Simulation summary

orthorhombic HfTiGe2O8 (Imm2, no. 44), +1.5% biaxial strain in the (001) plane / BEEF-vdW / volume: 11.1 A^3/atom
tetragonal Ba3Bi2N7 (I4/mmm, no. 139) / DFT (PBEsol) / theoretical band gap Eg: 0.00 eV